1. KMg2Cd2As3 (R-3m): HSE06 E_f -0.57 eV atom⁻¹
2. SrPtIn (Pnma, orthorhombic): HSE06 (remark: doubtful: it includes the strain energy of another functional's geometry) E_f -0.86 eV atom⁻¹
3. Sr2CrNbO6 (C2/m, monoclinic), neutral O vacancy (5-fold site), 30-atom cell: PBEsol (remark: not the ground state) total spin magnetic moment of the cell 9 μ_B, highest spin moment of any atom 2.518 μ_B
4. Sc2S2Te(010) (Immm, orthorhombic), 10.1 Å film: HSE06 conduction band minimum below the vacuum level 3.85 eV
5. CaAg4Al6 (P-6m2, hexagonal): PBEsol electronic density of states near the Fermi level (within about 0.4 eV) 0.300 states/eV per atom
6. ScZrP2(11-20) (R-3m, rhombohedral), 5.5 Å film: r2SCAN+SOC electronic density of states near the Fermi level (within about 0.2 eV) 0.356 states/eV per atom
7. Pd2Pt3Te (C2/m): vdW-DF3-opt2 (remark: doubtful: the cell and its end members may not have kept one structure) mixing energy relative to Pd5Te and Pt5Te in the C2/m structure -33.15 meV per atom
8. ordered GaSe0.5S0.5, neutral S antisite on the Ga site (next to 1 Ga, 2 S and 1 Se) in a sheet, 32-atom cell: PBEsol+D3 (remark: doubtful) ionization potential 5.52 eV
9. RhCo(110) (I41/amd, tetragonal), 9.0 Å film: MACE-MPA-0 (machine-learned potential) surface energy σ 2.41 J/m^2
10. Sc6Zr2Ag (P-62m, hexagonal): PBEsol E_f -0.07 eV atom⁻¹
11. Ti5RuFe4 (P4/mmm, tetragonal), Nb incorporated on the Ti sublattice (site 1 of 3), 1 in 20: r2SCAN unit-cell edge length a 2.973 angstrom, lattice parameter c 14.85 angstrom, ⟨d⟩ from the doped site to its 8 NNs 2.574 angstrom, relative change in volume per atom 0.484 %
12. In3P2As(010) (Cc, monoclinic), 6.3 Å film: HSE06 ionization potential 5.53 eV